Calculated properties

Q: What does MACE-MPA-0 (machine-learned potential) give for rhenium triboride [R-3m] (remark: without LO-TO splitting)?
A: The ω_max(Γ) is 801 cm^-1.

Task: estimate the PBEsol result for Hf2ZrTaSi2 [Fmm2] (remark: without LO-TO splitting).
Answer: ω_max(Γ) 379 cm^-1

Q: What does SevenNet-0 (machine-learned potential) give for PtAuAg2 [P-6m2] (remark: without LO-TO splitting)?
A: The ω_max(Γ) is 158 cm^-1.

Q: What does r2SCAN give for ordered RhCd0.5Mg1.5 [Cmmm] (remark: without LO-TO splitting)?
A: The ω_max(Γ) is 316 cm^-1.